monoclinic Ga$_{6}$InP$_{2}$N$_{2}$Sb$_{3}$ (space group Cm, no. 8) / LDA (remark: doubtful: it includes the strain energy of another functional's geometry) / InGa$_{6}$P$_{4}$Sb$_{3}$–InGa$_{6}$N$_{4}$Sb$_{3}$ mixing energy (Cm endmembers as reference): 54.40 meV atom⁻¹